| crystal | space group | system | theory | strain perpendicular to the (001) plane [%] |
|---|---|---|---|---|
| rutile IrO2 | - | +2.4% biaxial strain in the (001) plane | DFT (PBEsol) | -1.589 |
| rutile GeO2 | P42/mnm, No. 136 | -1.5% biaxial strain in the (001) plane | DFT (PBEsol) | 1.001 |
| SnGeSi4 | I-4m2, No. 119 | +3% biaxial strain in the (001) plane | DFT (PBEsol) | -2.544 |
| B3N2As | I-4m2 | +1.6% biaxial strain in the (001) plane | DFT (PBEsol) | -0.831 |
| Na2PtH4 | I4/mmm | -1% biaxial strain in the (001) plane | DFT (PBEsol) | 0.568 |
| TiSb2 | I4/mcm, No. 140 | +0.5% biaxial strain in the (001) plane | DFT (PBEsol) | -0.413 |
| InAl2N3 | I-4m2, No. 119 | -1.5% biaxial strain in the (001) plane | DFT (PBEsol) | 1.810 |
| GaBP2 | P-4m2, No. 115 | -1.5% biaxial strain in the (001) plane | DFT (PBEsol) | 0.976 |
| NaZnAs | P4/nmm | -2.25% biaxial strain in the (001) plane | DFT (PBEsol) | 1.429 |
| Li2CaGeO4 | I-42m, No. 121 | +4.5% biaxial strain in the (001) plane | DFT (PBEsol) | -5.000 |
| GaAlSb2 | P-4m2, No. 115 | -1.2% biaxial strain in the (001) plane | DFT (r2SCAN) | 1.080 |